At the scalar-relativistic r2SCAN level, an isolated pair of neutral Rb and Xe atoms (lowest electronic state found) shows an energy of the HOMO with the atoms 0.7 Å apart of -3.16 eV, an energy of the HOMO with the atoms 0.8 Å apart of -2.76 eV, an energy of the HOMO with the atoms 0.9 Å apart of -2.48 eV, an energy of the HOMO with the atoms 1 Å apart of -2.19 eV, an energy of the HOMO with the atoms 1.1 Å apart of -2.86 eV and an energy of the HOMO with the atoms 1.2 Å apart of -3.03 eV.
At the scalar-relativistic r2SCAN level, the isolated neutral Al–Ag diatomic system (lowest electronic state identified) shows an energy of the HOMO with the atoms 0.2 Å apart of -7.24 eV, an energy of the HOMO with the atoms 0.25 Å apart of -7.33 eV, an energy of the HOMO with the atoms 0.3 Å apart of -7.30 eV, an energy of the HOMO with the atoms 0.35 Å apart of -6.05 eV, an energy of the HOMO with the atoms 0.4 Å apart of -5.27 eV and an energy of the HOMO with the atoms 0.45 Å apart of -5.50 eV.
At the scalar-relativistic r2SCAN level, an isolated pair of neutral S and Ba atoms (lowest electronic state found) shows an energy of the HOMO with the atoms 1.2 Å apart of -1.68 eV, an energy of the HOMO with the atoms 1.3 Å apart of -2.54 eV, an energy of the HOMO with the atoms 1.4 Å apart of -2.64 eV, an energy of the HOMO with the atoms 1.5 Å apart of -2.57 eV, an energy of the HOMO with the atoms 1.6 Å apart of -2.58 eV and an energy of the HOMO with the atoms 1.8 Å apart of -2.86 eV.
At the scalar-relativistic r2SCAN level, the isolated neutral Cr–Tl diatomic system (lowest electronic state identified) shows an energy of the HOMO with the atoms 0.3 Å apart of -2.05 eV, an energy of the HOMO with the atoms 0.35 Å apart of -2.57 eV, an energy of the HOMO with the atoms 0.4 Å apart of -4.34 eV, an energy of the HOMO with the atoms 0.45 Å apart of -4.54 eV, an energy of the HOMO with the atoms 0.5 Å apart of -4.70 eV and an energy of the HOMO with the atoms 0.6 Å apart of -4.17 eV.
At the scalar-relativistic r2SCAN level, the isolated neutral Cl–Ge diatomic system (lowest electronic state identified) shows an energy of the HOMO with the atoms 1.1 Å apart of -2.53 eV, an energy of the HOMO with the atoms 1.2 Å apart of -2.62 eV, an energy of the HOMO with the atoms 1.3 Å apart of -2.75 eV, an energy of the HOMO with the atoms 1.4 Å apart of -2.90 eV, an energy of the HOMO with the atoms 1.5 Å apart of -3.08 eV and an energy of the HOMO with the atoms 1.6 Å apart of -3.27 eV.
According to scalar-relativistic r2SCAN, the isolated neutral Zn–Os diatomic system (lowest electronic state identified) has an energy of the HOMO with the atoms 0.8 Å apart of -5.07 eV, an energy of the HOMO with the atoms 0.9 Å apart of -5.03 eV, an energy of the HOMO with the atoms 1 Å apart of -5.03 eV, an energy of the HOMO with the atoms 1.1 Å apart of -5.06 eV, an energy of the HOMO with the atoms 1.2 Å apart of -5.10 eV and an energy of the HOMO with the atoms 1.3 Å apart of -4.67 eV.
According to scalar-relativistic r2SCAN, the isolated neutral Al–Ge diatomic system (lowest electronic state identified) has an energy of the HOMO with the atoms 1.1 Å apart of -6.18 eV, an energy of the HOMO with the atoms 1.2 Å apart of -6.27 eV, an energy of the HOMO with the atoms 1.3 Å apart of -6.00 eV, an energy of the HOMO with the atoms 1.4 Å apart of -5.73 eV, an energy of the HOMO with the atoms 1.5 Å apart of -5.47 eV and an energy of the HOMO with the atoms 1.6 Å apart of -5.24 eV.
According to scalar-relativistic r2SCAN, the isolated neutral Ga–Hg diatomic system (lowest electronic state identified) has an energy of the HOMO with the atoms 2.4 Å apart of -3.56 eV and an energy of the HOMO with the atoms 2.6 Å apart of -3.45 eV.
At the scalar-relativistic r2SCAN level, the isolated neutral Al–Ar diatomic system (lowest electronic state identified) shows an energy of the HOMO with the atoms 0.9 Å apart of -2.64 eV, an energy of the HOMO with the atoms 1 Å apart of -2.46 eV, an energy of the HOMO with the atoms 1.1 Å apart of -2.36 eV, an energy of the HOMO with the atoms 1.2 Å apart of -2.35 eV, an energy of the HOMO with the atoms 1.3 Å apart of -2.40 eV and an energy of the HOMO with the atoms 1.4 Å apart of -2.47 eV.
At the scalar-relativistic r2SCAN level, the isolated neutral K–Mn diatomic system (lowest electronic state identified) shows an energy of the HOMO with the atoms 0.5 Å apart of -4.28 eV, an energy of the HOMO with the atoms 0.6 Å apart of -4.81 eV, an energy of the HOMO with the atoms 0.7 Å apart of -6.59 eV, an energy of the HOMO with the atoms 0.8 Å apart of -6.03 eV, an energy of the HOMO with the atoms 0.9 Å apart of -5.47 eV and an energy of the HOMO with the atoms 1 Å apart of -4.86 eV.
At the scalar-relativistic r2SCAN level, the isolated neutral Zr–Au diatomic system (lowest electronic state identified) shows an energy of the HOMO with the atoms 0.35 Å apart of -3.49 eV, an energy of the HOMO with the atoms 0.4 Å apart of -1.91 eV, an energy of the HOMO with the atoms 0.45 Å apart of -2.55 eV, an energy of the HOMO with the atoms 0.5 Å apart of -3.54 eV, an energy of the HOMO with the atoms 0.6 Å apart of -2.62 eV and an energy of the HOMO with the atoms 0.7 Å apart of -3.33 eV.
At the scalar-relativistic r2SCAN level, the isolated neutral Sn–Ba diatomic system (lowest electronic state identified) shows an energy of the HOMO with the atoms 0.35 Å apart of -2.66 eV, an energy of the HOMO with the atoms 0.4 Å apart of -4.73 eV, an energy of the HOMO with the atoms 0.45 Å apart of -7.44 eV, an energy of the HOMO with the atoms 0.5 Å apart of -7.53 eV, an energy of the HOMO with the atoms 0.6 Å apart of -4.62 eV and an energy of the HOMO with the atoms 0.7 Å apart of -4.52 eV.
According to scalar-relativistic r2SCAN, an isolated pair of neutral Sr and Ru atoms (lowest electronic state found) (remark: the basis may hold a barely bound electron too tightly) has an energy of the HOMO with the atoms 0.4 Å apart of -0.74 eV.
At the scalar-relativistic r2SCAN level, an isolated pair of neutral As and Sb atoms (lowest electronic state found) shows an energy of the HOMO with the atoms 0.3 Å apart of -2.93 eV, an energy of the HOMO with the atoms 0.35 Å apart of -3.76 eV, an energy of the HOMO with the atoms 0.4 Å apart of -1.07 eV, an energy of the HOMO with the atoms 0.45 Å apart of -2.64 eV, an energy of the HOMO with the atoms 0.5 Å apart of -3.75 eV and an energy of the HOMO with the atoms 0.6 Å apart of -3.26 eV.
At the scalar-relativistic r2SCAN level, the isolated neutral S–Mn diatomic system (lowest electronic state identified) shows an energy of the HOMO with the atoms 0.5 Å apart of -3.64 eV, an energy of the HOMO with the atoms 0.6 Å apart of -4.81 eV, an energy of the HOMO with the atoms 0.7 Å apart of -4.92 eV, an energy of the HOMO with the atoms 0.8 Å apart of -5.20 eV, an energy of the HOMO with the atoms 0.9 Å apart of -4.01 eV and an energy of the HOMO with the atoms 1 Å apart of -4.39 eV.
At the scalar-relativistic r2SCAN level, the Br–Br pair (neutral atoms, isolated) (lowest electronic state identified) shows an energy of the HOMO with the atoms 0.3 Å apart of -3.79 eV, an energy of the HOMO with the atoms 0.35 Å apart of -3.97 eV, an energy of the HOMO with the atoms 0.4 Å apart of -2.89 eV, an energy of the HOMO with the atoms 0.45 Å apart of -3.62 eV, an energy of the HOMO with the atoms 0.5 Å apart of -4.04 eV and an energy of the HOMO with the atoms 0.6 Å apart of -3.56 eV.